DFT results

Mg<sub>2</sub>AuZn<sub>3</sub> (space group R-3m) by PET-OMat-S (machine-learned potential) -> formation energy -0.3 eV per atom
Ti5Sn (space group Cmmm) by SOGGA11 -> formation energy -0.2 eV per atom
Ho<sub>5</sub>Eu<sub>3</sub>Rh<sub>2</sub>Cd<sub>2</sub> (space group F-43m) by PBE+U -> formation energy -0.3 eV per atom
Na<sub>2</sub>ScTiS<sub>4</sub> (space group P2/m) by PBEsol -> formation energy -1.6 eV per atom
Ag<sub>2</sub>CdSnTe<sub>4</sub> (space group I-42m) by PBEsol -> formation energy -0.2 eV per atom
CClN (space group I4mm) by PET-MAD-S 1.6+D3(BJ) (machine-learned potential) -> formation energy 0.3 eV per atom
InSnCu<sub>2</sub> (space group P-3m1), P-3m1-ordered, unlike-pair fraction 75% by r2SCAN+SOC (remark: doubtful: it includes the strain energy of another functional's geometry) -> formation energy 0.0 eV per atom
EuCu (space group P6<sub>3</sub>/mmc) by r2SCAN -> formation energy -0.1 eV per atom
In2Al4N5P (space group P3m1) by vdW-DF3-opt2 -> formation energy -0.8 eV per atom
MgPtGa (space group I4mm) by HSE06 (remark: doubtful: it includes the strain energy of another functional's geometry) -> formation energy -0.7 eV per atom
Al<sub>7</sub>PAs<sub>4</sub>Sb<sub>2</sub> (space group R3m) by PET-MAD-S 1.6 (machine-learned potential) -> formation energy -0.5 eV per atom
Nb<sub>2</sub>CuCS<sub>2</sub> (space group P3m1) by RPA@r2SCAN -> formation energy -0.9 eV per atom